Computed values

* TiVNi₂Si₂Ge₂ (space group Fmmm): LDA (remark: doubtful: it includes the strain energy of another functional's geometry) excess enthalpy over a mechanical mixture of I4/mmm TiVNi₂Si₄ and I4/mmm TiVNi₂Ge₄ 21.32 meV per atom
* TiVNi2SiGe3 (space group C2/m): MACE-MPA-0 (machine-learned potential) (remark: doubtful: the cell and its end members may not have kept one structure) excess enthalpy over a mechanical mixture of I4/mmm TiVNi₂Si₄ and I4/mmm TiVNi₂Ge₄ 17.32 meV per atom